Formula	Space group	Case	Method	Result
ZrSSe	P3m1	at 1.5 GPa	r²SCAN+D3(BJ)	lattice constant a 3.701 Å; lattice constant c 5.850 Å; density 4.840 g/cm³; mean distance to the nearest neighbour 2.594 Å; shortest distance from S to its first shell of neighbours 2.551 Å; longest distance from S to its first shell of neighbours 2.551 Å
FrRbTiCl6	F-43m	on the lattice of FrCsTiCl6	DFT-HSE06	lowest optical phonon at the zone centre (negative if imaginary) 27.77 cm⁻¹
K3H2F	P-3m1	-	DFT-r2SCAN	volume 21 Å³/atom
Ba2SrAs2	P-3m1	-0.75% biaxial strain in the (0001) plane	DFT-HSE06	lowest optical phonon at the zone centre (negative if imaginary) 70.23 cm⁻¹
Pt2Al	Fm-3m	-	r²SCAN-L	volume 16 Å³/atom
HfNbSi2C4	P3m1	-0.75% biaxial strain in the (0001) plane	DFT-HSE06	density of states within about 0.2 eV of the Fermi level 0.340 states/eV per atom; energy relative to the unstrained cell 1.633 meV/atom; mean in-plane stress, positive in tension -2.810 GPa
V4Mo2N3	C2	-	PBEsol+DMFT	largest lasting moment of a d shell in the paramagnet 0.220 μB; largest instantaneous moment of a d shell 1.807 μB; mass enhancement of the quasiparticles 1.264
alpha-SeO2	-	+0.75% shear strain between [110] and [001]	HISS	theoretical smallest direct gap 6.126 eV